| crystal | case | theory | remark | Ga 2p XPS binding energy shift vs. the mean over Ga atoms in the defect-free film [eV] |
|---|---|---|---|---|
| amorphous InGaZnO4 of low density (5.53 g/cm³) | Ga atom (neighbours O at 1.84, 1.84 and 1.86 Å; H at 1.63 Å; nearest metal In at 3.04 Å; 1.63 Å from the defect) at an O vacancy holding two H (charge 0; as two H on metals; the missing O was bonded to 2 In, 1 Ga and 1 Zn; nearest metals Ga at 1.7 Å, Zn at 2.1 Å, In at 2.5 Å, In at 2.8 Å and Ga at 2.9 Å) | LAK ΔSCF on r2SCAN geometries | not checked against measurements; a learned potential made the glass | 0.45 |